Ga2V (#180) by PBEsol+DMFT -> maximum long-time d-shell magnetic moment in the paramagnetic phase 0.860 Bohr magnetons, largest instantaneous d-shell moment m_inst 2.148 Bohr magnetons, m*/m_band 1.687
TiV3SSe7 (Pm), on the lattice of TiMo3SSe7 by PBEsol+DMFT -> maximum long-time d-shell magnetic moment in the paramagnetic phase 0.697 Bohr magnetons, largest instantaneous d-shell moment m_inst 1.873 Bohr magnetons, m*/m_band 1.592
Al4Ni2CoIr (#8) by PBEsol+DMFT -> maximum long-time d-shell magnetic moment in the paramagnetic phase 0.400 Bohr magnetons, largest instantaneous d-shell moment m_inst 1.352 Bohr magnetons, m*/m_band 1.393
RuAgCsCl6 (#149) by PBEsol+DMFT -> maximum long-time d-shell magnetic moment in the paramagnetic phase 1.758 Bohr magnetons, largest instantaneous d-shell moment m_inst 2.132 Bohr magnetons
PdNa2Br6 (#148) by PBEsol+DMFT -> maximum long-time d-shell magnetic moment in the paramagnetic phase 0.031 Bohr magnetons, largest instantaneous d-shell moment m_inst 1.003 Bohr magnetons
IrCo2Ni2 (C2/m) by PBEsol+DMFT -> maximum long-time d-shell magnetic moment in the paramagnetic phase 0.873 Bohr magnetons, largest instantaneous d-shell moment m_inst 1.658 Bohr magnetons, m*/m_band 2.144
V3CuO8 (#12), +1% (010) biaxial strain by PBEsol+DMFT -> maximum long-time d-shell magnetic moment in the paramagnetic phase 0.955 Bohr magnetons, largest instantaneous d-shell moment m_inst 1.570 Bohr magnetons
Sr3MnN3 (Cmcm) by PBEsol+DMFT -> maximum long-time d-shell magnetic moment in the paramagnetic phase 2.064 Bohr magnetons, largest instantaneous d-shell moment m_inst 2.504 Bohr magnetons